With r2SCAN+U, we obtain for CuNiVO4 (space group P4122) a crystal density of 5.49 g/cm^3 and a decomposition energy (negative if stable) of 39 meV per atom.

Calculations on H at an interstitial site (H_i) in ZnAl2GeAs4 (space group I-4) with r2SCAN+rVV10 yield an interstitial hydrogen binding energy of -1.56 eV, a relaxation volume Ω_rel of an interstitial hydrogen atom of 12.3 Å^3 and a change in total magnetic moment of the cell on adding one H atom of 0.00 μB.

With r2SCAN+rVV10, we obtain for Ta8Nb8InSe6S(001) (space group Cm) a surface energy per unit area of 0.39 J/m².

Calculations on a neutral O vacancy in Sr2MnTiO6 (space group P4/mbm) with DFT-r2SCAN yield a change in net spin moment caused by a single vacancy of 0.00 μB.

Calculations on LaCuSe2 (space group P21/c) with DFT-r2SCAN yield an E_form of -1.54 eV/atom.

Calculations on Fe2VGa (space group Fm-3m) with DFT-r2SCAN yield a computed energy gap of 0.00 eV.

Calculations on Cu7Se4 (space group P-3m1) with DFT-r2SCAN yield an E_form of -0.15 eV/atom.

With r2SCAN+rVV10, we obtain for K4Hg2PoSe (space group Amm2) an E_form of -0.72 eV/atom.

With DFT-r2SCAN, we obtain for Cu3Au-type ZrPt3(111) (slab: large) a fluorine adsorption energy calculated with the r²SCAN functional of -1.36 eV.

With DFT-r2SCAN, we obtain for Ca2CrN3 (space group P-1) a computed energy gap of 1.02 eV.

Calculations on YAlGeO5(130) (space group Pbam) with DFT-r2SCAN yield a surface energy per unit area of 1.57 J/m².

Calculations on HfTiO4 (space group P2/c) with DFT-r2SCAN yield a rigidity modulus of 67 GPa and an E of 178 GPa.

Calculations on Cs8(N3)7(OH) (space group Pmm2) with derived from HSE06, and from the study of self-trapping (r2SCAN, with the carrier's self-interaction removed), with any spin-orbit correction yield a computed band gap (including any spin-orbit correction) minus the self-trapped hole level depth of 2.45 eV.

Calculations on Ba3Ag4Bi4 (space group Immm) with r2SCAN+rVV10 yield a rigidity modulus of 27 GPa and an E of 69 GPa.

With DFT-r2SCAN, we obtain for Ba3Sr3In2Ir2O12(01-12) (space group R32) (remark: may be polar) a surface energy per unit area of 1.26 J/m².

With r2SCAN+D4, we obtain for Pr7O8Te2 (space group P-4m2) an atomic volume of 21.1 Å^3/atom.

Calculations on MoIn15Al16Sb32 (space group P-42m) with r2SCAN+rVV10 yield a rigidity modulus of 23 GPa and an E of 60 GPa.

With DFT-r2SCAN, we obtain for DyMg (space group Pm-3m) (remark: 4f moments left out) a magnetization M of 0.00 μB/atom.

With RPBE, we obtain for Ca8Y2Ni16GeSi3(100) (space group P21/c) a DFT-RPBE adsorption energy E_ad of molecularly adsorbed N2 of -0.81 eV.

Calculations on orthorhombic InVO4 with DFT-r2SCAN yield a B_0 of 87 GPa. As measured, InVO4 (Cmcm) has a bulk modulus of 69 GPa (CrVO4-type).

With r2SCAN+U, at the ground state's structure, we obtain for Rb3GdSc2O6 (space group P63/mcm) an estimated E_C − E_5d(Ce³⁺) of 0.36 eV.

Calculations on Sr2LaMoO5N (space group Cmc21) with DFT-HSE06 yield a computed minimum direct band gap of 4.45 eV and a computed band gap with SOC of 4.36 eV.

With OFR2, we obtain for C14 ZrAl2 (space group P63/mmc) an atomic volume of 17.4 Å^3/atom.

Calculations on Fe5Al8 (space group R-3m) with DFT-r2SCAN yield an E_form of -0.20 eV/atom.

With DFT-r2SCAN, we obtain for ZrMnZn4(331) (space group F-43m) a surface energy per unit area of 1.38 J/m².

With DFT-r2SCAN, we obtain for Ca2Mg2ThGe3O12 (space group I-42d) an atomic volume of 12.1 Å^3/atom.

With DFT-r2SCAN, we obtain for C-type La2O3(111) a r2SCAN E_ads(H2, molecular) of -0.10 eV.

With DFT-r2SCAN, we obtain for SrHf15O31 (space group P1) a rigidity modulus of 87 GPa and an E of 227 GPa.

With r2SCAN+U, we obtain for AlIrV2O8 (space group C2/m) an E_form of -2.22 eV/atom.

Calculations on LaSmGaAlO6 (space group Pc) with DFT-r2SCAN (remark: 4f moments left out) yield a magnetization M of 0.00 μB/atom.

With DFT-r2SCAN, we obtain for FeRuAl4(001) (space group F222) a surface energy per unit area of 1.70 J/m².

Calculations on BaCaLuSn2Se (space group Pmmn) with r2SCAN+rVV10 yield a B_0 of 51 GPa.